We ran HSE06 fit to orders on monoclinic Ni3Fe5AlCr3O15N in Cm (transition: Curie) and found that its mean-field Curie temperature by the fit to orders in HSE06 is 721 K, its Curie-Weiss temperature by the fit to orders in HSE06 is -702 K and its magnon bandwidth by the fit to orders in HSE06 is 134 meV.

When Rb4CaCr3Cl12 in R-3 (transition: Curie) is calculated with HSE06 fit to orders, the mean-field Curie temperature by the fit to orders in HSE06 is 161 K, the Curie-Weiss temperature by the fit to orders in HSE06 is 161 K, the magnon bandwidth by the fit to orders in HSE06 is 42 meV and the spin-wave stiffness by the fit to orders in HSE06 is 89 meV Å².

When orthorhombic Cr2ZrGeTe6 in Fdd2 (transition: Curie) is calculated with HSE06 fit to orders, the mean-field Curie temperature by the fit to orders in HSE06 is 241 K, the Curie-Weiss temperature by the fit to orders in HSE06 is 241 K, the magnon bandwidth by the fit to orders in HSE06 is 68 meV and the spin-wave stiffness by the fit to orders in HSE06 is 135 meV Å².